compound & case & functional & remark & reaction energy (electronic) [eV] & thermodynamic driving force as ΔG of reaction at 200 °C, each gas at 1 bar [eV] & thermodynamic driving force as ΔG of reaction at 300 °C, each gas at 1 bar [eV] & thermodynamic driving force as ΔG of reaction at 400 °C, each gas at 1 bar [eV] \\
\hline
reaction Ru(acac)2(CO)2(g) + 25 O3(g) → Ru(s) + 12 CO2(g) + 25 O2(g) + 7 H2O(g) & acac: acetylacetonate & optB88-vdW//rev-vdW-DF2 & this method missed its lab check, putting depositions too far uphill & -85.04 & -97.01 & -99.56 & -102.05 \\
reaction MoCp(CO)2(NO)(g) + 3/2 O2(g) → Mo(s) + HCN(g) + 6 CO(g) + 2 H2(g) & - & rev-vdW-DF2 & this method missed its lab check, putting depositions too far uphill & 0.67 & -4.65 & -5.60 & -6.56 \\